Simulation summary

DFT-r2SCAN run on fergusonite yttrium tantalate (C2/c) (remark: doubtful: it includes the strain energy of another functional's geometry) finished: total-energy difference E − E_P2/c = 4.88 meV per atom
DFT-PBE run on orthorhombic O6ScSr2Ta (Pmm2) finished: calculated lowest direct band-gap energy E_dir = 1.626 eV
DFT-r2SCAN run on orthorhombic Hf2KO6Sc (Amm2) finished: mean atomic volume = 13.6 A^3/atom
DFT-PBEsol run on tetragonal HfO6Pb2Sn (P4/mmm) finished: mean atomic volume = 13.7 A^3/atom